DFT results

3C-SiC (F-43m), La on Si's site, charge -1, no free-carrier scattering by PBEsol (partly with r2SCAN force constants) + T-matrix and Boltzmann transport (remark: the same calculation in r2SCAN missed its lab check on dopants that give free carriers; the defect's scattering is probably a little low; may not be converged in the phonon mesh; from a small supercell, whose images affect the defect strongly) => κL at 300 K with 1 × 10¹⁷ defects/cm³ 479 W/(m K), lattice component of the thermal conductivity at 300 K with 1 × 10¹⁸ defects per cm³ 455 W/(m K), phononic thermal conductivity at 300 K with 1 × 10¹⁹ defects per cubic centimetre 352 W/(m K), 300 K lattice thermal conductivity at a defect density of 1E20 cm-3 158 W/(m K)